formula  space group  system  method  remark  result
amorphous 1:4:1 indium-gallium-zinc oxide  -  Ga atom (bonded to 4 O; 2.77 Å from the defect) at an O vacancy holding two H (charge +2; as one H on metal and a hydroxyl; the missing O was bonded to 2 Ga and 1 Zn; nearest metals Ga at 1.8 Å, Ga at 1.9 Å, Zn at 2.6 Å, Ga at 2.9 Å and Ga at 3.7 Å)  LAK on r2SCAN geometries  such values missed their lab check; a learned potential made the glass  quadrupole coupling C_Q of ⁷¹Ga -18.2 MHz
a Si dangling bond (backed by three Si) with added SH near the interface of Si2N2O on Si(001)  -  1.0 Å into the Si from interface 2  r2SCAN  one site in one model; the site was built around H, so may be tight; a lower structure may be missing; its depth differs with its charge; not checked against measurements  binding energy (positive if bound) relative to a free SH radical (charge 0 before and after) 1.66 eV; binding energy (positive if bound) relative to a free SH radical (Fermi level at the VBM of Si) 1.66 eV; binding energy (positive if bound) relative to a free SH radical (Fermi level at mid-gap of Si) 1.66 eV; binding energy (positive if bound) relative to a free SH radical (Fermi level at the CBM of Si) 1.58 eV
zinc blende SiGe  -  interstitial cobalt atom, an ordered alloy, charge +1, spin 1, about Td symmetry, nucleus: Si with 4 Ge at 2.40 to 2.44 Å and 1 Co at 2.45 Å, 2.45 Å from the atom with the most spin, mean of 4 alike  PBEsol on HSE06 geometries  -  net spin on the atom (in its Voronoi cell) 0.039 electrons
one-electron reduction of aqueous [MoO₂F(OH)(H₂O)₂] to [MoOF(OH)₃(H₂O)]⁻  -  -  ωB97M-V/SMD//B3LYP-D4 with 12 explicit outer waters  the method's mean absolute error on like measurements is 0.19 V  standard reduction potential vs SHE 0.06 V
indium gallium zinc oxide  -  O primary knock-on atom (PKA), layered Ga/Zn-ordered structure (b < a < c), PKA bonded to 2 Ga and 2 Zn, 182-atom supercell at 0 K, recoil along [1 -0.3 -0.75], 42° from aiming at a bonded neighbour, passing 0.3 Å from the O atom 2.6 Å ahead, one trajectory after a 24.8 eV recoil  r2SCAN molecular dynamics  may be off, as a trajectory didn't conserve energy well; may depend on the k-points and the cell's size  potential energy over the perfect crystal's (at 28.01 fs) 12.78 eV; potential energy over the perfect crystal's (at 42.02 fs) 13.16 eV; potential energy over the perfect crystal's (at 62.42 fs) 15.99 eV; potential energy over the perfect crystal's (at 93.19 fs) 15.92 eV; potential energy over the perfect crystal's (at 138.79 fs) 16.39 eV; potential energy over the perfect crystal's (at 209.22 fs) 13.47 eV
homogeneous gas-phase protolytic reaction between SiF₄ and H₂O₂ producing SiF₃OOH and HF  -  -  ωB97X-D3(BJ)  -  Si-O distance (new bond in the first product) 1.64 Å; Si-O Mayer bond order (new bond in the first product) 1.27; Hirshfeld charge on the Si in the first product 0.64 e; H-F distance (new bond in the second product) 0.93 Å; H-F Mayer bond order (new bond in the second product) 0.97
NH₂/NH-terminated a-Si₃N₄ (4.3 NH₂ nm⁻², 4.3 NH nm⁻²)  -  etch step (*N)2SiF2 + HF(g) → (*N)SiF3 + *NH (HF breaking the Si-N back bond, with a neighbouring group of the surface as the proton's relay; once the site has reacted with 1 HF), 1.16 nm² slab cell, reaction at the Si with starting bonds of 1.59 and 1.61 Å to F and 1.73 and 1.75 Å to N, of which the 1.73 Å one is cleaved  RPBE//r2SCAN+rVV10  not checked against measurements; its edge-sharing tetrahedra may be unusually reactive; one patch of a glass that a learned potential made; one site of one small amorphous model; the surface is metastable, as it has a lower form  reaction energy (from the separated reactants to the product) 0.42 eV
isolated Nb adatom at a close-packed step edge of V(110)  -  -  transition-state theory on RPBE with PBEsol's prefactor  the same calculation in r2SCAN+rVV10 missed its lab check on barriers; the prefactor is assumed, and may be tenfold off; only a scale, as the barrier is under 3 kT  rate per path of descending the step by exchange (400 °C) 1.8e+11 s⁻¹
bare C54-TiSi2(001)  -  F atom (in F4Ta; bonded to Ta, and to Ti of the surface; one of 2 alike) of reacted TaF5 (split into F4Ta (on Si and Ti) and F (on Ti)), coverage 0.64 per nm²  RPBE ΔSCF on r2SCAN+rVV10 geometries  not checked against measurements; the thin slab distorts; the surface is metastable, as it has a lower form; other products may be lower  core-level F 1s binding-energy shift (relative to F bonded to Ta in gaseous TaF5, a mean over 5 such atoms, after adding the adsorbate-free surface's work function) -4.08 eV
alpha-Al2O3  R-3c  La on Al's site next to Zr on Al's site, charge +2, spin 1/2, about C1 symmetry, nucleus: O with 3 Al at 1.87 to 1.94 Å, 1 O at 2.09 Å and 1 La at 2.21 Å, 2.09 Å from the atom with the most spin  HSE06  -  principal ¹⁷O hyperfine value (smallest in size) -13.0 MHz; principal ¹⁷O hyperfine value (middle in size) -13.5 MHz; principal ¹⁷O hyperfine value (largest in size) -202 MHz; core-polarization part of the isotropic ¹⁷O hyperfine coupling 52.6 MHz
reaction between surface-bound Ta(CH₃O)₅(NH₂) and one hydrogen adatom to give Ta(CH₃O)₄(NH₂) and CH₃OH, both adsorbed, on the N-terminated (101̄1) face of epsilon-phase TaN  -  -  r2SCAN+rVV10//rev-vdW-DF2  the same calculation in rev-vdW-DF2 missed its lab check  activation barrier from the separately adsorbed reactants 2.21 eV
monoclinic (P21/c) ZrO2 with Ce on 12.5% of the cation sites, with the dopants filling adjacent cation planes in turn, normal to the polar phase's a axis  -  stress-free, Zr28Ce4O64 cell  r2SCAN+rVV10  -  mean static permittivity (at fixed strain) 21.5; lowest principal static permittivity (at fixed strain) 17.8; middle principal static permittivity (at fixed strain) 22.4; highest principal static permittivity (at fixed strain) 24.3
Ti diffusion along the coincidence interface of Mo(001) with TiN(001)  -  8:9 heterointerface supercell, azimuthal angle 45°, misfit strain of -0.7% and -0.7% accommodated in TiN  RPBE  the same calculation in r2SCAN missed its lab check; an idealized interface  migration barrier of the pair of substitutional Ti and a vacancy on Mo sites (along [010]) 1.68 eV; migration barrier of the pair of substitutional Ti and a vacancy on Mo sites (along [-100]) 1.68 eV; migration barrier of the Ti interstitial or interstitialcy (along [010]) 2.19 eV; migration barrier of the Ti interstitial or interstitialcy (along [-100]) 2.19 eV
C on O's site with added H near the interface of amorphous HfO2 on amorphous InGaZnO4  -  3.1 Å into the amorphous InGaZnO4 from interface 1  HISS  one site in one model; one charge is only metastable; the glass itself may hold the carrier; its depth differs with its charge; the same calculation in HSE06 missed its lab check  transition level above valence band of amorphous InGaZnO4 (+1/0) 4.14 eV
reaction Co(iPr-dad)2* → Co(CH3CH(CH3)NCHCNCH(CH3)CH3)(iPr-dad)* + H* on Si-terminated CoSi2(111) precovered with 6.1 Co per nm²  -  1.49 nm² cell, iPr-dad: 1,4-diisopropyl-1,4-diazabutadiene  harmonic transition-state theory on rev-vdW-DF2  this method missed its lab check on clean surfaces' barriers; may be too fast, as any rise to the separated fragments isn't counted  log10 of the forward rate constant in s⁻¹ (200 °C) 13.0; log10 of the forward rate constant in s⁻¹ (300 °C) 13.1; log10 of the forward rate constant in s⁻¹ (400 °C) 13.1; log10 of the reaction probability per collision from the gas (300 °C) 0.0
nickel monosilicide  Pnma, no. 62  freestanding 1.28-nm-thick (100)-oriented thin film, 20 atomic planes, both surfaces ending in Si 0.87 Å above the adjacent Ni plane as cut, ordered N overlayer adsorbed on the upper surface at a coverage of 5.4 atoms nm⁻²  r2SCAN  partly reconstructed from the ideal cut; magnetic here, unlike the bulk, perhaps spuriously  relaxed interlayer spacing (layers 1 and 2 from the top) 1.340 Å; relaxed interlayer spacing (layers 2 and 3 from the top) 0.196 Å; relaxed interlayer spacing (layers 3 and 4 from the top) 0.850 Å
the gas-phase abstraction B(CH3)3 + OH → B(CH2)(CH3)2 + H2O  -  -  ωB97X-D3(BJ)  -  O-H distance (new bond in the second product) 0.96 Å; O-H Mayer bond order (new bond in the second product) 1.00; Hirshfeld charge on the O in the second product -0.33 e
gaseous Ir(hfac)(cod)  -  name: (1,5-cyclooctadiene)(hexafluoroacetylacetonato)iridium  G0W0@ωB97X-D3(BJ)//ωB97X-D3(BJ)  not checked against measurements  binding energy of occupied level 19 (counted from the highest, with levels of like energy grouped) 15.5 eV; binding energy of occupied level 20 (counted from the highest, with levels of like energy grouped) 15.8 eV; binding energy of occupied level 21 (counted from the highest, with levels of like energy grouped) 15.9 eV; binding energy of occupied level 22 (counted from the highest, with levels of like energy grouped) 15.9 eV; binding energy of occupied level 23 (counted from the highest, with levels of like energy grouped) 16.7 eV; binding energy of occupied level 24 (counted from the highest, with levels of like energy grouped) 16.8 eV
hafnium zirconate  Pc, no. 7  complex formed by an yttrium substitutional on hafnium and a strontium substitutional on hafnium, polar orthorhombic phase, Hf and Zr in alternate (001) planes, charge 0, spin 1/2, about C1 symmetry, nucleus: O with 2 Zr at 2.07 to 2.08 Å, 1 Y at 2.25 Å and 1 Sr at 2.86 Å, 2.63 Å from the atom with the most spin  HSE06  a lower, rearranged state exists  net p spin on the atom (in its PAW sphere) 0.045 electrons
gas-phase formation of Mo(SiCl₃)Br₃ and HBr from MoBr₄ and SiHCl₃ by silylation  -  -  PW6B95-D3(BJ)//ωB97X-D3(BJ)  not checked against measurements  reaction enthalpy at 298 K 80.2 kJ/mol
interstitial oxygen close to the interface of o-Hf₀.₅Zr₀.₅O₂(100) with amorphous SiO₂  -  3.0 Å into the orthorhombic Hf0.5Zr0.5O2 from interface 2, bonded to 1 Hf + 2 Zr at charge +1, bonded to 1 Hf + 2 Zr at charge -2  r2SCAN  one site in one model; shallow levels aren't counted; includes a wider rearrangement of the stack; the defect moves or rebonds away from this site; its depth differs with its charge  stable charge with the Fermi level at the VBM of orthorhombic Hf0.5Zr0.5O2 1 e; stable charge with the Fermi level at the CBM of orthorhombic Hf0.5Zr0.5O2 -2 e
As-site-doped AlAs (F-43m) with 3.4×10²⁰ Te atoms per cm³ (1.56% of that sublattice)  -  neutral dopants in a periodic supercell, undoped r2SCAN lattice parameters, without SOC  LAK on r2SCAN geometries  the same calculation in HSE06 missed its lab check  theoretical change in the band gap on doping (between the host-like band edges) -0.006 eV
gaseous InHI2  -  name: hydridodiiodoindium  binary-encounter-Bethe (BEB) theory on G0W0 levels//ωB97X-D3(BJ)  not checked against measurements  total electron-impact ionization cross section at 10 eV 0.0956 Å²; total electron-impact ionization cross section at 12 eV 1.86 Å²; total electron-impact ionization cross section at 15 eV 4.89 Å²; total electron-impact ionization cross section at 20 eV 8.75 Å²; total electron-impact ionization cross section at 30 eV 13.1 Å²; total electron-impact ionization cross section at 50 eV 15.5 Å²
HCl dissociation (HCl* → Cl* + H*) on Al/Co-terminated CoAl(110) carrying 7.7 preadsorbed Cl per square nanometre  -  surface cell area 0.91 nm²  optB88-vdW//rev-vdW-DF2  the same calculation in rev-vdW-DF2 missed its lab check on clean surfaces' barriers; the saddle is mainly another motion than the bond's breaking  activation barrier from the adsorbed reactant 0.30 eV; reverse activation barrier from the separately adsorbed products 1.48 eV
wurtzite GaN  P63mc  Mn on Ga's site next to Zn on Ga's site, charge 0, spin 3/2, about Cs symmetry, nucleus: Ga with 4 N at 1.93 to 2.00 Å, 3.18 Å from the atom with the most spin  DD-PBE0 on HSE06 geometries  the isotropic part lacks core polarization  isotropic ⁶⁹Ga hyperfine coupling a 17.9 MHz; axial ⁶⁹Ga hyperfine coupling b (A∥ = a + 2b) 0.91 MHz
tantalum metal  Im3̄m, no. 229  Mg randomly substituted for Ta, concentration of 3.0 per 100 host sites, no thermal vibrations, isotropic average  r2SCAN + Kubo-Greenwood on PBEsol geometries  -  residual resistivity 15.7 μΩ cm; residual resistivity per defect concentration 5.2 μΩ cm per % of sites
α-quartz germanium oxide  P3₁21, no. 152  complex formed by a fluorine substitutional on oxygen and an aluminum substitutional on germanium, charge +1, spin 1/2, about C1 symmetry, nucleus: O with 1 Al at 1.82 Å and 1 Ge at 1.84 Å, with the most spin  HSE06  HSE06, which gave the structure, may spread the hole too far  principal ¹⁷O hyperfine value (smallest in size) 71.2 MHz; principal ¹⁷O hyperfine value (middle in size) 73.3 MHz; principal ¹⁷O hyperfine value (largest in size) -295 MHz; core-polarization part of the isotropic ¹⁷O hyperfine coupling 103 MHz
(0001)-oriented α-quartz (SiO₂) with surface fluorine at an areal density of 9.7 atoms/nm²  -  etch step (*O)2SiF2 + HF(g) + H2O(g) → (*O)SiF3 + *OH + H2O(g) (HF breaking the Si-O back bond, with H2O as the proton's relay), 1.44 nm² surface cell  HSE06-D3(BJ)//r2SCAN+rVV10 with a ωB97M-V cluster correction  not checked against measurements  co-adsorption energy of both molecules before reaction (negative if bound) -0.73 eV; reaction energy (from the separated reactants to the adsorbed products, before desorption) -0.51 eV
TS1 for Si–Ge bond cleavage in SiH(OH)₂-GeH₃ (SiGe cluster model) by aqueous NH₂O⁻  -  3 further explicit waters, etchant at 1 mol/L, associative path; at this point: Si-O forms  B3LYP-D4/C-PCM  -  Si-Ge distance (bond to the leaving group) 2.395 Å; magnitude of the imaginary frequency 120 cm-1; Si-O distance (forming bond) 2.326 Å; angle between the forming bond and the bond to the leaving group 78 degrees
RhCl(CO)2 adsorbed on Al/Rh-terminated RhAl(110) precovered with 4.0 C2H5 per nm²  -  1.01 nm² cell  optB88-vdW//rev-vdW-DF2  the same calculation in rev-vdW-DF2 missed its lab check on clean surfaces  adsorption energy (negative if bound) -3.00 eV
the aqueous cleavage of the Si-O bond of Si(OH)3-OTi(OH)3 (a cluster model of a silicate of Ti) by water  -  3 further explicit waters, in pure water, associative path  ωB97M-V/C-PCM//B3LYP-D4  this method missed its lab check; includes the metal's uptake of water; the metal may hold too few waters; forms with a further bridge, which can be much lower, were left out  Gibbs energy of the reactant complex relative to the separated reactants (25 °C) -16.3 kJ/mol; Gibbs energy of the first transition state relative to the separated reactants (Si-O forms and H transfer, 25 °C) 44.1 kJ/mol; Gibbs energy of the intermediate relative to the separated reactants (adduct, 25 °C) 36.6 kJ/mol; Gibbs energy of the second transition state relative to the separated reactants (Si-O breaks, 25 °C) 54.0 kJ/mol; Gibbs energy of the product complex relative to the separated reactants (25 °C) 16.1 kJ/mol
defect complex of N_O and H near the interface of amorphous SiO₂ on amorphous InGaZnO₄  -  z = 3.0 Å into amorphous InGaZnO₄, with z = 0 at interface 1  HISS  one site in one model; the passivant doesn't stay bonded at the defect; not checked against measurements  binding energy (positive if bound) relative to a free H atom (charge 0 before and after) 4.38 eV; binding energy (positive if bound) relative to a free H atom (Fermi level at the CBM of amorphous InGaZnO4) 3.12 eV